Simulation summary

We ran r2SCAN+rVV10 with HSE06 band edges on CdSnP₂(110) (I4̄2d) covered by BeTe(110) (F4̄3m) (remark: not checked against measurements) and found that its VBM of BeTe relative to CdSnP₂ is 0.00 eV and its CBM of BeTe relative to CdSnP₂ is 1.19 eV. We ran r2SCAN+rVV10 with dielectric-dependent hybrid r2SCAN band edges on GaN(111)A (F4̄3m) covered by SiC(111)B (F4̄3m), coincidence cell 3 (remark: not checked against measurements) and found that its VBM of SiC relative to GaN is 0.22 eV and its CBM of SiC relative to GaN is -0.67 eV. Experimentally, the interface of SiC with GaN has a valence band offset of 1.02 eV (in size, on 6H-SiC, type-II) and a conduction band offset of 0.62 eV (in size, on 6H-SiC, type-II). We ran r2SCAN+rVV10 on the Ti₃O(0001) (P3̄1c)/SnSb₂Te₄(0001) (R3̄m) interface (remark: this method failed a lab check: work of separation) and found that its work of separation (WoS) is 1.77 J/m2. When the CoSi(110) (P2₁3)/Ca₂Ge(011) (Pnma) interface is calculated with r2SCAN+rVV10, the shortest distance across the interface is 2.45 angstrom and the dipole potential step across the interface is 2.55 eV. We ran r2SCAN+rVV10 on TiAl(101) on TiB(210) and found that its interfacial cleavage energy is 4.10 J/m2, its adhesion energy W_ad (capped at twice the metal's surface energy) is 4.09 J/m2, its angle of contact is 0 degrees and its interfacial spacing d is 1.78 angstrom. We ran r2SCAN+rVV10 with HSE06 band edges on a film of ScGe(111) (Cmcm) on YF₃(010) (Pnma) (remark: this method failed a lab check: a barrier's change between two metals on one substrate) and found that its φ_Bn is 3.06 eV and its φ_Bp is 7.26 eV. When HgCdTe₂(100) (P4̄m2) [zincblende (110)] covered by CdTe(110) (F4̄3m), coincidence cell 4 is calculated with r2SCAN+rVV10 with dielectric-dependent hybrid r2SCAN band edges (remark: this method missed its lab check), the VBM of CdTe relative to HgCdTe₂ is -0.39 eV and the CBM of CdTe relative to HgCdTe₂ is 0.72 eV. When the crystalline TaTiN₂/a-HfSiO₄ interface, with 2 O/nm² at the interface is calculated with DFT (r2SCAN) (remark: a learned potential made the glass; this method failed its lab check), the effective work function is 4.616 eV. We ran r2SCAN+rVV10 on Pd(001) on Ti2N(111) (anti-rutile structure) (remark: this method failed its lab check) and found that its interfacial cleavage energy is 4.06 J/m2, its adhesion energy W_ad (capped at twice the metal's surface energy) is 4.06 J/m2 and its angle of contact is 20 degrees. When the MgF₂(110) (P4₂/mnm)/TaC(100) (Fm3̄m) interface is calculated with r2SCAN+rVV10 (remark: this method missed its lab check), the static dielectric constant ε_⊥ of the film perpendicular to its plane is 5.39. We ran r2SCAN with HSE06 band edges on the crystalline Ti₃NbN₄/a-HfSiO₄ interface, with 4.5 O/nm² at the interface (remark: a learned potential made the glass; doubtful) and found that its φ_Bp is 3.327 eV. When the CaHCl(001) (P4/nmm)/SrAl₄O₇(110) (C2/c) interface is calculated with r2SCAN+rVV10, the work of separation (WoS) is 0.67 J/m2, the shortest distance across the interface is 2.23 angstrom and the dipole potential step across the interface is 0.92 eV.